## diamond cubic Si, Pd at a substitutional site (Pd_Si), charge -1, spin 1/2, about C1 symmetry, nucleus: Si with 4 Si at 2.35 to 2.38 Å, 3.67 Å from the atom with the most spin, mean of 2 alike
HSE06 results
remark: not the lowest state that a search found; the ground state is unsure
spin density integrated over the atom's Voronoi cell: 0.020 electrons
s-orbital spin population in the atom's PAW sphere: 0.002 electrons
spin-up minus spin-down p occupation in the atom's PAW sphere: 0.007 electrons